Computed values

formula & space group & system & theory & density of states within about 0.2 eV of the Fermi energy [states/eV per atom] \\
\hline
(100) monoclinic C5Hf2Zr3 surface & C2/m & 19.0 Å thin film & HSE06 & 0.226 \\